crystal; space group; case; method; remark; result
LiNbO3-type ZnSnO3; R3c; -; r2SCAN with HSE06 band edges; -; "p-type doping limit above the VBM 1.81 eV; n-type doping limit (E_CBM − E_F) -0.87 eV"
Ba2ZrTiO6; Fm-3m; fluorine on the oxygen site; r2SCAN with HSE06 band edges; further charges may be stable; "no. of unpaired e⁻ (charge +1) 0.00; no. of unpaired e⁻ (charge 0) 1"
ScPtSi(001) surface; Pnma; Sc termination above PtSi; r2SCAN; -; directionally averaged tensile surface stress 1.3 N/m
BiGaF6; R-3; -; r2SCAN; -; "nearest-neighbour Ga–F distance 1.89 Å; nearest-neighbour Bi–F distance 2.28 Å"
Cs3Al2Sb3; P21/m; C on Sb's site, site 2e at 0.32 0.25 0.46, in the growth that favours it most; r2SCAN+rVV10 with HSE06 band edges; further charges may be stable; "E_form at the VBM (q = +3) 2.00 eV; E_form at the VBM (q = +2) 1.60 eV; E_form at the VBM (q = +1) 1.42 eV; E_form at the VBM (q = -1) 2.33 eV"
La2CuAl7(001) surface; P4mm; half a plane of La termination above Al, 2 Al and Cu and, on the other side, half a plane of La termination above Al, 2 Al and Al; r2SCAN; -; "surface energy γ̄ (mean of top and bottom surfaces) 1.24 J/m2; mean tensile surface stress averaged over in-plane directions 0.9 N/m"
AgMg2GaS4; I-42m; nitrogen on the sulfur site; r2SCAN with HSE06 band edges; further charges may be stable; "acceptor ionization energy (-/0) 1.10 eV; (-/0) thermodynamic transition level below the conduction band edge 2.16 eV"
Zn3InGaO6; R3m; antisite indium on the zinc sublattice, 3a site at (0, 0, 0.52); HSE06; -; "(0/+) thermodynamic transition level above the valence band edge 2.77 eV; donor ionization energy (0/+) 0.03 eV"
SrGe2P2; R-3m; -; r2SCAN+rVV10; -; "layer height h from lowest to highest nucleus 6.56 Å; monolayer strain on release from the crystal -2.3 %; bulk interlayer spacing 8.39 Å; shortest interlayer contact 3.01 Å"
Sr2TiO(PO4)2; Cc; chlorine on the oxygen site, 4a site at (0.0, 0.21, 0.0); r2SCAN with HSE06 band edges; further charges may be stable; "zero-phonon line (ZPL) for hole capture at q = 0 3.49 eV; relaxation energy for hole capture in charge state 0 0.94 eV; average phonon energy for hole capture in charge state 0 88 meV; Huang–Rhys factor S (lower bound, hole capture, q = 0) 10.6; classical barrier for nonradiative hole capture in charge state 0 1.74 eV; emission peak energy for radiative hole capture in charge state 0 2.55 eV"
wurtzite ZnO; -; diffusion of zinc-site titanium via zinc vacancies, charge state 0; CCSD(T) embedded in RPA+; this method missed its lab check; hopping barrier within the (0 0 1) plane 1.50 eV
Cu2MnAlSe4(101) surface; I-4; Cu termination above Se; r2SCAN; -; work function Φ 5.52 eV
CaGa2O4(110) surface; Pna2_1; half a plane of O termination above 2 O and Ga; r2SCAN; -; outward relaxation of surface O atoms relative to the slab center -0.19 Å
ErAgPb(11-21) surface; P-62m; AgPb termination above Er and, on the other side, 2 Pb termination above 2 Er; r2SCAN; -; "surface energy γ̄ (mean of top and bottom surfaces) 0.97 J/m2; mean tensile surface stress averaged over in-plane directions 0.7 N/m"
ordered zinc-blende InGaAs2; -; interstitial fluorine diffusion, charge state -1; HSE06; The lowest form's or the saddle's largest moves, in the smaller cell and then in HSE06, add up to over 0.8 Å, so HSE06's value is less sure; barrier to migration along the (0 0 1) plane 0.66 eV
Sb0.5Nb1.5O5; C2/c; disordered solid solution; r2SCAN; -; "average Nb–O bond length 2.01 Å; average Sb–O bond length 1.99 Å"